First-principles data

With r²SCAN+rVV10, we obtain for a neutral Pb-on-Se antisite in MgPbSSe (P-6m2) (32-atom cell) a calculated E_gap (HOMO-LUMO) of 0.000 eV.
Calculations on a Cr dopant on a Zn site in zinc telluride (ZnTe) (P6422) (site fraction 1/12) with DFT (LDA) yield a calculated E_gap (HOMO-LUMO) of 0.000 eV.